Computed values

Calculations on O trapped at a vacancy of C in TaC (Fm-3m, cubic) with PBEsol on rescaled r2SCAN geometries (remark: not checked against measurements) yield a log10 of the vacancy concentration per host atom required to trap 50% of the O at 100 °C of -66.3, a log10 of the vacancy concentration per host atom required to trap 50% of the O at 400 °C of -36.9 and a log10 of the vacancy concentration per host atom required to trap 50% of the O at 800 °C of -23.3. With DFT (r2SCAN), we obtain for O trapped at a vacancy of Al in AlTi (P4/mmm, tetragonal) (remark: not checked against measurements; run without spin, though r2SCAN would give the crystal moments) a log10 of the vacancy concentration per host atom required to trap 50% of the O at 100 °C of -20.8, a log10 of the vacancy concentration per host atom required to trap 50% of the O at 400 °C of -12.0 and a log10 of the vacancy concentration per host atom required to trap 50% of the O at 800 °C of -7.9.